Calculated properties

r²SCAN+rVV10 run on C7H10N2O2 (P-1) finished: calculated smallest valence-to-conduction band separation at the same k-point = 3.66 eV
r²SCAN+rVV10 run on NaSbTe2 (R-3m) finished: VB1–VB2 splitting = 0.60 eV